{"compound": "InGaZnO4", "space_group": "P2/m", "system": "Hg atom occupying a Ga lattice site, ordered cations, spin moment of 0 μB in the +1 charge state and 1 μB in the 0 charge state", "method": "DD-r²SCAN", "remark": "a lower electronic state was found; such values missed their lab check", "emission bandwidth at 0 K for electron capture by a center of charge +1 [eV]": 0.51}
{"compound": "α-cristobalite SiO2(101) at a hydroxyl coverage of 4.9 nm⁻² (one OH per silanol Si)", "system": "reaction O-H* + NbCl5 → O-NbCl4* + HCl (first ligand exchange), computational cell spanning 1.63 nm^2", "method": "r²SCAN+rVV10", "d_Nb–O (newly formed bond, final state) [angstrom]": 1.83}